Compound; System; Functional; Remark; Quadrupole coupling C_Q of ⁷¹Ga [MHz]
InGaZnO4 in a low-density amorphous state at 5.24 g/cm³; Ga atom (bonded to 4 O at 1.82 to 1.95 Å), pristine structure from quench run 3; r2SCAN with semicore states; "such values missed their lab check; a learned potential made the glass; the sign means little, as η is near 1"; -19.8